formula, space group, system, experiment, functional, shear modulus [GPa], Young's modulus [GPa]
triclinic Ca₄NiCo₃Si₈O₂₄, "P1, No. 1", -, -, DFT-r2SCAN, 65, 165
monoclinic Ta₂O₃(TeO₃)₂, "P2₁/c, No. 14", -, -, DFT-r2SCAN, 36, 89
BiInO2, R-3m, -, -, r2SCAN+rVV10, 41, 111
monoclinic Zr₂S₃, "P2₁/m, No. 11", spin polarisation off, -, DFT-r2SCAN, 50.4, 125
monoclinic CaFeF₅, "P2₁/c, No. 14", -, -, r2SCAN+U, 29, 74
Cu2Al2SeS3, C2, -, -, DFT-r2SCAN, 36, 95
L12 Mn3Sb, Pm-3m, -, -, DFT-r2SCAN, 43, 107
tetragonal Mn₂CoB₂, "P4/mbm, No. 127", -, -, DFT-r2SCAN, 160, 386
tetragonal CaWO₄, -, -, "shear modulus = 37.41 GPa (tetragonal, 293 K, Hill average of measured adiabatic single-crystal elastic constants), Young's modulus = 96 GPa", r2SCAN+U, 38, 99
Nb5S4, I4/m, -, -, DFT-r2SCAN, 65, 168
tetragonal HfVSi, "I4/mmm, No. 139", spin polarisation off, -, DFT-r2SCAN, 73.9, 194
Ba2Ti3O8, C2/c, -, -, r2SCAN+U, 30, 81